Computed values

When tetragonal ordered Zr0.5Ti0.5Ag2 in P4/mmm is calculated with DFT (r2SCAN), the Zr local moment is -0.44 μ_B and the Ti local moment is 0.83 μ_B.
We ran r2SCAN+U on trigonal KCdUCl6 in P-31c and found that its U local moment is 2.72 μ_B.